First-principles data

We ran scalar-relativistic r2SCAN on an isolated pair of neutral In and Pb atoms (lowest electronic state found, relative to the separate atoms) (remark: not checked against measurements) and found that its interaction energy at a separation of 0.4 Å is 8751.3 eV, its interaction energy at a separation of 0.45 Å is 6132.2 eV, its interaction energy at a separation of 0.5 Å is 4450.3 eV, its interaction energy at a separation of 0.6 Å is 2510.8 eV, its interaction energy at a separation of 0.7 Å is 1458.8 eV and its interaction energy at a separation of 0.8 Å is 873.9 eV.
When an O atom (of a hydroxyl; neighbours Ga at 1.92 Å (which has 5 O), Ga at 2.02 Å (4 O); H at 0.969 Å; 0.97 Å from the defect) at interstitial H (charge -1; as a hydroxyl; nearest metals Ga at 2.4 Å, Ga at 2.5 Å, Ga at 2.9 Å, In at 3.1 Å and Ga at 3.3 Å) in amorphous In-Ga-Zn oxide (In:Ga:Zn = 1:4:1) is calculated with r2SCAN ΔSCF (remark: a learned potential made the glass; metals trap two of the electrons, and in HSE06 such forms are almost never as stable as charge +1; without the cell's charged background, about 0.2 eV higher per unit of positive charge), the O 1s BE shift vs. mean O BE of the defect-free film is 0.54 eV.
We ran HISS on a Si dangling bond (backed by three Si, a centre of the Pb family) near the interface of SiO$_{2}$/Si$_{0.75}$Ge$_{0.25}$(110) strained to Si (0.7 Å into the Si0.75Ge0.25 from interface 2, total charge +1, reaction: Si-H + H in a bond of the channel → bare Si + H2) (remark: one path at one site in one model; the H2 is bound to the site; an end point may not be fully relaxed; the same calculation in HSE06 missed its lab check) and found that its reactant-state energy relative to the separated neutral dangling bond, H$_{2}$ gas molecule and hole at the top of the Si$_{0.75}$Ge$_{0.25}$ valence band is -0.39 eV, its E$_{TS}$ relative to isolated DB⁰ + H$_{2}$(g) + h⁺ at the Si$_{0.75}$Ge$_{0.25}$ VBM is 0.63 eV and its final-state energy E$_{FS}$ measured from the separated neutral dangling bond, gas-phase H$_{2}$ and hole at the top of the Si$_{0.75}$Ge$_{0.25}$ valence band is -0.12 eV.
When Sb$_\text{Dy}$ in C-type Dy$_{2}$O$_{3}$ (substitutional site 8a, coordination number 6 with O ligands, mean bond length at the site 2.28 Å) is calculated with r2SCAN, the r$_{min}$(Sb–O), charge state q = +2 is 2.03 Å and the Δr(Sb) from the lattice site, q = +2 is 0.01 Å.